Calculated properties

| Compound | Space group | Theory | Mean density of states in a window of roughly ±0.2 eV centred on EF [states/eV per atom] |
|---|---|---|---|
| Mg4CuPdGe2 | P-6m2 | SCAN | 0.343 |